First-principles data

We ran RPBE on PtAl2 (Fm-3m) (fluorite-type structure, in shear on (110) along [1-10], other stresses relaxed) (remark: past the first instability in r2SCAN) and found that its true shear stress (at 14% shear strain) is 4.31 GPa, its true shear stress (at 17.5% shear strain) is 5.30 GPa, its true shear stress (at 21% shear strain) is 6.47 GPa, its true shear stress (at 24.5% shear strain) is 7.74 GPa, its true shear stress (at 28% shear strain) is 9.23 GPa and its true shear stress (at 31.5% shear strain) is 10.9 GPa.
When equiatomic iron-cobalt (Pm-3m, #221) (shear plane (110), shear direction [001], remaining stresses zero) is calculated with PBEsol (remark: past the first instability in PBEsol), the true shear stress (at 21% shear strain) is 20.3 GPa, the true shear stress (at 24.5% shear strain) is 20.7 GPa, the true shear stress (at 28% shear strain) is 20.4 GPa and the true shear stress (at 31.5% shear strain) is 19.5 GPa.
We ran r²SCAN on titanium diboride (P6/mmm, #191) (AlB₂ structure, sheared on the (10-10) plane in the [-12-10] direction, all other stresses zero) and found that its true shear stress (at 1.4% shear strain) is 4.28 GPa, its true shear stress (at 3.5% shear strain) is 10.7 GPa, its true shear stress (at 7% shear strain) is 21.1 GPa, its true shear stress (at 10.5% shear strain) is 31.1 GPa, its true shear stress (at 14% shear strain) is 40.4 GPa and its true shear stress (at 17.5% shear strain) is 48.7 GPa.
We ran PBEsol on iron (Im-3m, #229) (shear plane (112), shear direction [11-1], remaining stresses zero) (remark: functionals differ widely for this metal; past the first instability in PBEsol) and found that its true shear stress (at 24.5% shear strain) is 15.2 GPa, its true shear stress (at 28% shear strain) is 16.3 GPa, its true shear stress (at 31.5% shear strain) is 17.1 GPa, its true shear stress (at 35% shear strain) is 17.3 GPa and its true shear stress (at 38.5% shear strain) is 16.8 GPa.
We ran RPBE on silicon carbide (P6₃mc, #186) (wurtzite-type, sheared along [1-100] on (0001) with the remaining stresses relaxed to zero) and found that its true shear stress (at 21% shear strain) is 26.5 GPa, its true shear stress (at 24.5% shear strain) is 29.1 GPa, its true shear stress (at 28% shear strain) is 31.2 GPa, its true shear stress (at 31.5% shear strain) is 32.2 GPa, its true shear stress (at 33.2% shear strain) is 32.2 GPa and its true shear stress (at 35% shear strain) is 29.7 GPa.
When boron phosphide (F-43m, #216) (shear plane (111), shear direction [1-10], remaining stresses zero) is calculated with RPBE, the true shear stress (at 21% shear strain) is 23.9 GPa, the true shear stress (at 24.5% shear strain) is 25.6 GPa, the true shear stress (at 28% shear strain) is 26.6 GPa, the true shear stress (at 31.5% shear strain) is 27.3 GPa, the true shear stress (at 35% shear strain) is 27.0 GPa and the true shear stress (at 38.5% shear strain) is 23.7 GPa.
When an ordered alloy formed by replacing 1 out of every 8 In atoms with Si in indium phosphide (F-43m, #216) (electrically neutral F-43m cell of In₇SiP₈, shear loading along [11-2] on (111), fully relaxed apart from the imposed shear) is calculated with r²SCAN, the true shear stress (at 38.5% shear strain) is 3.62 GPa and the true shear stress (at 39.4% shear strain) is 3.61 GPa.
We ran PBEsol on Al3Sc (Pm-3m) (L12 structure, in shear on (110) along [001], other stresses relaxed) (remark: past the first instability in r2SCAN) and found that its true shear stress (at 24.5% shear strain) is 14.6 GPa, its true shear stress (at 28% shear strain) is 15.9 GPa, its true shear stress (at 31.5% shear strain) is 16.8 GPa, its true shear stress (at 35% shear strain) is 17.4 GPa, its true shear stress (at 36.8% shear strain) is 17.5 GPa and its true shear stress (at 37.6% shear strain) is 17.5 GPa.
We ran RPBE on aluminum arsenide (F-43m, #216) (shear plane (111), shear direction [-1-12], remaining stresses zero) and found that its true shear stress (at 1.4% shear strain) is 0.47 GPa, its true shear stress (at 3.5% shear strain) is 1.20 GPa, its true shear stress (at 7% shear strain) is 2.51 GPa, its true shear stress (at 10.5% shear strain) is 3.89 GPa, its true shear stress (at 14% shear strain) is 5.33 GPa and its true shear stress (at 17.5% shear strain) is 6.76 GPa.
We ran PBEsol on an ordered alloy formed by replacing 1 out of every 8 As atoms with Bi in gallium arsenide (F-43m, #216) (electrically neutral F-43m cell of Ga₈As₇Bi, shear loading along [11-2] on (111), fully relaxed apart from the imposed shear) and found that its true shear stress (at 1.4% shear strain) is 0.43 GPa, its true shear stress (at 3.5% shear strain) is 1.05 GPa, its true shear stress (at 7% shear strain) is 1.96 GPa, its true shear stress (at 10.5% shear strain) is 2.72 GPa, its true shear stress (at 14% shear strain) is 3.31 GPa and its true shear stress (at 17.5% shear strain) is 3.72 GPa.
We ran PBEsol on TaN (P-62m) (ε-phase structure, in shear on (01-10) along [0001], other stresses relaxed) and found that its true shear stress (at 1.4% shear strain) is 2.84 GPa, its true shear stress (at 3.5% shear strain) is 7.07 GPa, its true shear stress (at 7% shear strain) is 13.8 GPa, its true shear stress (at 10.5% shear strain) is 19.8 GPa, its true shear stress (at 14% shear strain) is 24.8 GPa and its true shear stress (at 17.5% shear strain) is 28.6 GPa.
We ran r²SCAN on potassium tantalate (Pm-3m, #221) (cubic perovskite phase, pure shear stress on the (001) plane in the [110] direction) and found that its true shear stress (at 1.4% shear strain) is 1.50 GPa and its true shear stress (at 3.5% shear strain) is 3.77 GPa.